Within r²SCAN, the complex formed by a carbon dopant on a nitrogen site and a boron-on-nitrogen antisite in h-BN in P6_3/mmc (at the measured lattice, charge +1, atom: N with 3 B at 1.45 to 1.49 Å, 2.8 Å from the defect) is found to have a ground-state q_Bader(N) of -2.18 e and a Bader charge difference Δq of N (defective minus pristine crystal) of 0.04 e.
The complex formed by a zinc dopant on an aluminum site and a sulfur dopant on a nitrogen site in w-AlN (charge state 0) was studied in r²SCAN, where its ⟨q_Bader⟩ over 2 N atoms at 2.4 Å from the defect centre equals -2.23 e, its Bader effective charge of an individual N atom at a distance of 2.5 Å from the defect center equals -2.24 e, its ⟨q_Bader⟩ over 3 Al atoms at 2.8 Å from the defect centre equals 2.39 e, its Bader effective charge of an individual N atom at a distance of 3.0 Å from the defect center equals -2.41 e, its ⟨q_Bader⟩ over 2 Al atoms at 3.2 Å from the defect centre equals 2.42 e and its ⟨q_Bader⟩ over 2 Al atoms at 3.6 Å from the defect centre equals 2.41 e.
Within r²SCAN on r²SCAN+rVV10 geometries, an N atom (bonded to 2 C and Sn; N-C 1.44 to 1.45 Å, N-Sn 2.07 Å) of intact adsorbed Sn(NMe2)4 on (-111)-oriented monoclinic HfO2 after surface hydroxylation (2.3 × 10¹⁴ terminal and 2.3 × 10¹⁴ bridging OH groups/cm²) (adsorbate coverage of 0.76 per nm²) (remark: at best metastable, as a reacted form is lower) is found to have a Bader atomic charge q(N) in the electronic ground state of -1.28 e, a Bader charge on N in the core-hole state, including the charge of the hole of -1.19 e and a screening electrons gained by the adsorbate with the core hole (Bader count, which overstates charge transfer) of 0.15.